Calculated properties

## amorphous InGaZnO4 (cooled at 270 K/ps), Ga atom (bonded to 5 O; 2.57 Å from the defect) at interstitial H (charge -1; as a hydroxyl; nearest metals Ga at 2.5 Å, Ga at 2.6 Å, Zn at 2.6 Å, In at 2.7 Å and Ga at 2.8 Å)
r²SCAN results
remark: not checked against measurements; a learned potential made the glass; it may ionize in a larger cell; metals trap two of the electrons, and in HSE06 such forms are almost never as stable as charge +1; includes a lasting rearrangement of the glass; without the cell's charged background, about 0.2 eV higher per unit of positive charge; with the core hole its sign may differ
initial-state Ga 1s core-level shift (CLS) from the mean Ga binding energy in the defect-free film: 0.14 eV
defect-induced initial-state shift in the Ga 1s binding energy of the same atom: 0.19 eV